Simulation summary

NiAuSn6Bi2 [P2] by DFT (PBEsol) => formation energy -0.10 eV per atom
Ag2CdTl [Pmm2] by DFT (LDA) (remark: doubtful: it includes the strain energy of another functional's geometry) => formation energy 0.12 eV per atom
CdZnSeTe [Ima2] by DFT (PBE) => formation energy -0.53 eV per atom
Ni3Pd [R-3m] by MACE-MPA-0 (machine-learned potential) => formation energy 0.07 eV per atom
MoRe [P3m1] by TPSS (remark: doubtful: it includes the strain energy of another functional's geometry) => formation energy 0.22 eV per atom
ErScAuGa [F-43m] by DFT (PBEsol) => formation energy -0.72 eV per atom
Fe3Ni5 [Pmm2] by PET-OMat-S (machine-learned potential) => formation energy -0.03 eV per atom
La2PtTiS6 [Fm-3m] by DFT (r2SCAN) => formation energy -1.46 eV per atom
NbVSi2 [Pmmm] by PET-MAD-S 1.6 (machine-learned potential) => formation energy -0.26 eV per atom
PbGe [F-43m] by PET-OMat-S (machine-learned potential) => formation energy 0.25 eV per atom
Pb2Ga2Te5 [P-3m1] by r2SCAN+rVV10 => formation energy -0.27 eV per atom
Sr2TiSnO6 [P4/mmm] by DFT (LDA) => formation energy -3.09 eV per atom